slab model of the orthorhombic Pca21 ZrO2 (100) surface (free-standing, 6 cation layers), P ∥ c, bare 1×2 surface cell (51 Å²), 1 Sn_Zr in the outermost cation layer
functional: r2SCAN+rVV10
remark: not checked against measurements; the doped film is only metastable
ECN_av(Sn): 4.0
average bond length d_avg at the Sn site: 1.981 Å
mean QTAIM charge of Sn: 2.40 e
average change in host bond vectors far from the dopant sites: 0.01 Å